Simulation summary

crystal & symmetry & case & functional & remark & result \\
\hline
W2IrPt & P4/mmm & (110) surface, 9.6 Å film & DFT-PBEsol & - & work function 4.87 eV \\
Mn2 Ti1 V6(100) surface & C2/m & 8.8-Å-thick slab & DFT-r2SCAN & - & work function 4.07 eV \\
Mo1 N1 & P6$_3$/mmc & substitutional lutetium on the molybdenum site (site 1 of 2), 6.25% Lu substitution & optB88-vdW & - & density of states within about 0.4 eV of the Fermi level 0.414 states/eV per atom \\
Nd1 Ni2 P2 & I4/mmm & substitutional calcium on the neodymium site, 1 of 5 replaced & DFT-PBEsol & doubtful & substitution energy 0.70 eV \\
Re1 S4 W1 & Pmmn & sheet, 1-layer & r²SCAN+rVV10 & - & cleavage energy 0.41 J/m2 \\
Fe1 Mn1(11$\bar{2}$0) surface & P$\bar{6}$m2 & 4.9-Å-thick slab & N12 & doubtful & density of states within about 0.2 eV of the Fermi level 1.409 states/eV per atom; spin polarisation near the Fermi level 5.56 %; largest spin moment on one atom 2.497 μB \\
Ni3GeTe2 & P63/mmc & sheet, 1 layer & PBEsol+DMFT & - & largest lasting moment of a d shell in the paramagnet 0.072 μB; largest instantaneous moment of a d shell 0.993 μB; mass enhancement of the quasiparticles 1.242 \\
LaAuO & P4/nmm & - & DFT-PBEsol & - & elastic constant C44 7.77 GPa; Poisson's ratio (Hill average) 0.387 \\
O4 Ru1 Ti1(001) surface & P2$_1$/c & 9.7-Å-thick slab & TM & - & computed band gap 0.00 eV \\
O2 Si1 & C2 & substitutional vanadium on the silicon site (site 4 of 4), 5% V substitution & DFT-PBEsol & - & lattice constant a 7.708 Å; lattice constant b 12.01 Å; lattice constant c 4.945 Å; mean distance from the doped site to its 4 nearest neighbours 1.775 Å; change in volume per atom 1.562 % \\
Ge1 N2 O1 Ti1 & Cc & - & MACE-MPA-0+D3(BJ) (machine-learned potential) & without LO-TO splitting & highest zone-center phonon frequency 700 cm-1 \\
Al3 In1 N3 P1 & P3m1 & substitutional arsenic on the phosphorus site, 1 of 4 replaced & DFT-HSE06 & - & density of states within about 0.4 eV of the Fermi level 0.052 states/eV per atom \\
Hf1 Ir1 Mn1 Rh1 & F$\bar{4}$3m & neutral manganese on the rhodium site, supercell of 32 atoms & DFT-r2SCAN & - & density of states within about 0.4 eV of the Fermi level 0.413 states/eV per atom; spin polarisation near the Fermi level 2.73 %; net spin moment of the cell 43.81 μB; largest spin moment on one atom 4.169 μB \\
Pd2 Sc1 Y1(110) surface & P4/mmm & 4.7-Å-thick slab & PET-MAD-S 1.6 (machine-learned potential) & - & surface energy 1.08 J/m2 \\
Br3 K1 Sn1(100) surface & Cmcm & 8.6-Å-thick slab & DFT (LDA) & - & electron affinity 3.19 eV \\
Br3 Cs1 Pd1 & C2/m & - & mBEEF & doubtful & mean electron effective mass 4.18 m_e \\